Calculated properties

austinite (CaZnAsO₅H), mobile holes (h⁺) / HSE06 + SOC / maximum power factor divided by relaxation time at 300 K 14 ×10¹⁰ W/(m K² s) / maximum power factor divided by relaxation time at 600 K 20 ×10¹⁰ W/(m K² s) / maximum power factor divided by relaxation time at 900 K 21 ×10¹⁰ W/(m K² s)
Ga₂CaS₄ in Fddd, no. 70, at T = 300 K / DFT (r2SCAN) / percentage ratio of third-order to harmonic forces under classical thermal sampling 17 / percentage contribution of four-phonon processes to the scattering of heat-carrying phonons 6 / 100 × κ_C/(κ_P + κ_C) 18
Pt₄Zr₃Sb₄ in I4̄2m, no. 121, mobile holes (h⁺) / HSE06 + SOC / maximum power factor divided by relaxation time at 300 K 14 ×10¹⁰ W/(m K² s) / maximum power factor divided by relaxation time at 600 K 34 ×10¹⁰ W/(m K² s) / maximum power factor divided by relaxation time at 900 K 48 ×10¹⁰ W/(m K² s)
orthorhombic Pr₂SiO₄Te / DFT (r2SCAN) / average second-order on-site IFC of Pr atoms 164 N/m / average second-order on-site IFC of Si atoms 691 N/m / average second-order on-site IFC of O atoms 256 N/m / average second-order on-site IFC of Te atoms 94 N/m
Fe₃Ba₂O₈ in P1̄, no. 2 / r2SCAN+U / root-mean-square displacement of Ba along one axis at 0 K 0.038 Å / root-mean-square displacement of Fe along one axis at 0 K 0.040 Å / root-mean-square displacement of O along one axis at 0 K 0.059 Å
YAsTe in Pnma, no. 62 / r2SCAN+rVV10 / frequency of the highest phonon mode 231 cm^-1 / mean phonon frequency 135 cm^-1 / Debye temp. (from avg. phonon frequency) 259 K / largest phonon band gap 0 cm^-1 / vibrational energy at 0 K 25.2 meV atom⁻¹ / mass-specific isochoric heat capacity at 298 K 0.247 J g⁻¹ K⁻¹
RhMnTiSi in F4̄3m, no. 216 / DFT (r2SCAN) / static dielectric constant 53.0
high-temperature BaSiO₃ / DFT (r2SCAN) / axial strain ε_a (%) at a volume strain of 1% 0.24 / axial strain ε_b (%) at a volume strain of 1% 0.26 / percent expansion of the c axis for 1% volume expansion 0.51
MgFeSiO4 in Pnma, at 300 K / r2SCAN+U / lattice contribution to the thermal conductivity along a within one grain of size 100 nm 3.1 W/(m K) / lattice thermal conductivity along the b axis within a single 100 nm grain 5.3 W/(m K) / κ_L along c in a single 100 nm grain 5.4 W/(m K)
CrSeS in P63mc / r2SCAN+rVV10 / nearest-neighbour Cr–S distance 2.32 Å / nearest-neighbour Cr–Se distance 2.46 Å
Sn₂InBr₅ in I4/mcm, no. 140 / hybrid DFT (HSE06) / electronic part of the relative permittivity (ε_el) 5.76 / n 2.40 / double refraction 0.186 / below-gap reflectance 0.170 / electronic polarizability α_e 35.7 Å³ per formula unit
Nb₂CaO₆ in C2/m, no. 12, at T = 300 K / DFT (r2SCAN) / lattice thermal conductivity along the a axis 6.1 W/(m K) / LTC along the b-axis 9.8 W/(m K) / lattice thermal conductivity along [001] 4.4 W/(m K)
Ga2Te2Se in Cc / r2SCAN+rVV10 and r2SCAN (remark: signs depend on the cell's orientation) / piezoelectric constant e11 0.11 C/m² / piezoelectric constant e12 0.09 C/m² / piezoelectric constant e13 0.01 C/m² / piezoelectric constant e15 0.05 C/m² / piezoelectric constant e24 0.09 C/m² / piezoelectric constant e26 0.00 C/m²
MnScInS4 in Imma, at 300 K / DFT (r2SCAN) / lattice thermal conductivity 5.4 W/(m K) / phonon thermal conductivity of the isotopically pure crystal 5.4 W/(m K) / lattice thermal conductivity κ_L for 100 nm grains 2.6 W/(m K) / lattice thermal diffusivity α_L 3.1 mm²/s / C_V 1.74 MJ/(m³ K) / C_v-weighted anharmonic phonon linewidth as % of frequency 2.4
PtAu2F8 in P-1 / r2SCAN+rVV10 / root-mean-square displacement of Pt along one axis at 0 K 0.032 Å / root-mean-square displacement of Au along one axis at 0 K 0.033 Å / root-mean-square displacement of F along one axis at 0 K 0.065 Å
CrB-type TaB / DFT (r2SCAN) / plasma energy ħω_p 5.1 eV / root mean square electron velocity on the Fermi surface 0.75 ×10⁶ m/s / ω_log 29 meV / λ-weighted rms phonon frequency √⟨ω²⟩ 42 meV / λ⟨ω²⟩ 450 meV² / energy below which phonons contribute 50% of the EPC constant λ 23 meV